First-principles data

r2SCAN-L gives Hf4N (space group Cmmm) (remark: doubtful: it includes the strain energy of another functional's geometry) a formation energy of -0.8 eV/atom.

r2SCAN+D4 predicts that the (010) facet of CdSe₃Zn₂ (space group Cc) (18.4 Å film) has a calculated band gap of 1.8 eV.